Computed values

orthorhombic La6Cu5Ga (space group Cmmm, No. 65) by r2SCAN meta-GGA → average volume per atom 24.7 A^3/atom
hexagonal BaMnO3 (space group P63cm, No. 185) by r2SCAN+U → magnetic moment 0.00 μ_B/atom
monoclinic C10H12Br4N2Pb (space group C2/m, No. 12) by r2SCAN+rVV10 → CBM effective mass 6.90 mₑ
cubic YMgZnIn (space group F-43m, No. 216) by r2SCAN meta-GGA → average volume per atom 22.1 A^3/atom